Simulation summary

* ZnSiN2 (space group I-42d), -2% biaxial strain in the (110) plane: PBEsol volume per atom 10 A^3/atom
* Ta2Rh2In (space group I4/mmm): BEEF-vdW density of electronic states g(E) within roughly 0.2 eV on either side of the Fermi level 0.725 states/eV per atom